Calculated properties

Task: estimate the LAK on r2SCAN geometries result for an O atom (bonded to 3 In; 3.52 Å from the defect) at interstitial H (charge -1; as H on metal; nearest metals In at 1.9 Å, In at 2.1 Å, Ga at 3.1 Å, Zn at 3.3 Å and Zn at 3.5 Å) in underdense amorphous InGaZnO4 of density 5.24 g/cm³ (remark: such values missed their lab check; a learned potential made the glass; usually not the lowest form at this charge).
Answer: C_Q(¹⁷O) 4.22 MHz